Y₆PdPtAg₄ [I4/mmm, #139] was studied in r2SCAN, where its volumetric mass density equals 7.641 g cm⁻³, its average nearest-neighbor distance equals 3.074 Å, its a-axis length equals 5.046 Å, its c equals 21.62 Å, its avg. distance from Pt to its 8 NNs equals 3.034 Å and its avg. distance from Pd to its 8 NNs equals 3.034 Å.
The (010) surface of Ba2Bi2O2Te3 [C2/m] (8.7 Å film) was studied in optPBE-vdW, where its ionization energy equals 4.40 eV.
Within HSE06, the (010) surface of MgPtPd4 [Cmmm] (5.8 Å film) is found to have a calculated band gap of 0.00 eV.
Neutral antisite As on the Se sublattice (As_Se) (site 1 of 2) in Sc₅AsSe₄ [Immm, #71] (vs. pure elements, 30 atoms/cell) was studied in MACE-MPA-0 (machine-learned potential), where its formation energy E_f equals 0.24 eV.
Within N12, the (010) surface plane of BaScAuS₃ [P2₁/m, #11] (9.8 Å thick film) is found to have an E_vac − E_CBM of 3.65 eV.
S on the P site (S_P) in In₃AlP₂Sb₂ [Amm2, #38] (doped with 25% sulfur) was studied in PBEsol+D3(BJ), where its calculated energy of the lowest unoccupied state relative to the highest occupied state equals 0.000 eV.
The (10-10) surface of Hf3Cu4Si2 [P-62m] (21.6 Å film) was studied in LDA (remark: doubtful: it includes the strain energy of another functional's geometry), where its surface energy per unit area equals 2.58 J/m².
Within HISS, the (0001) surface plane of Pd₂Sn₃ [P6₃/mmc, #194] (6.5 Å thick film) is found to have a DOS near E_F (about ±0.2 eV) of 0.419 states/eV per atom.
Within PET-MAD-S 1.6 (machine-learned potential), a neutral missing Ca atom (v_Ca) (site 1 of 2) in Ca₈As₅S [I4̄, #82] (vs. pure elements, 28 atoms/cell) is found to have a formation energy E_f of 3.36 eV.
Within WC, Tl on the Cd site (Tl_Cd) in chalcopyrite cadmium silicon diarsenide (doped with 25% thallium) is found to have a calculated largest energy gap near the Fermi level of 0.229 eV and a calculated energy of the lowest unoccupied state relative to the highest occupied state of 0.000 eV. In experiments on undoped CdSiAs2 (chalcopyrite, I-42d), the band gap is 1.6 eV (298 K).
Neutral antisite Au on the Ir sublattice (Au_Ir) (site 3 of 3) in Ir₅AuZn₆ [Immm, #71] (vs. pure elements, 24 atoms/cell) was studied in SevenNet-l3i5 (machine-learned potential), where its formation energy E_f equals 0.39 eV.
Zr on the Y site (Zr_Y) (site 1 of 3) in Y₅Ag [P4/mmm, #123] (1/20 substitution) was studied in r²SCAN+SOC, where its substitution energy E_sub equals 0.25 eV.
Within HSE12s, the (100) surface of PbTi2O5 [Pmmn] (5.6 Å film) is found to have an E_vac − E_CBM of 1.96 eV.
Within rMS-RPBEl, neutral antisite Ag on the Au sublattice (Ag_Au) (next to 8 Ag and 4 Au) in Au₃Ag₂ [I4/mmm, #139] (Ag-rich case, periodic cell with 25 atoms) (remark: doubtful: it includes the strain energy of another functional's geometry) is found to have a formation energy E_f of -0.02 eV.
The (100) surface plane of HfWO₄ [P4/nmm, #129] (5.3 Å thick film) was studied in PBEsol (remark: doubtful: the cells may differ in a second way, such as a distortion that only some of them made, so their differences needn't come from the stated change), where its surface energy per unit area equals 1.81 J/m².
The (100) surface plane of CoNi₅ [Cmmm, #65] (10.4 Å thick film) was studied in PBEsol, where its calculated band gap equals 0.00 eV.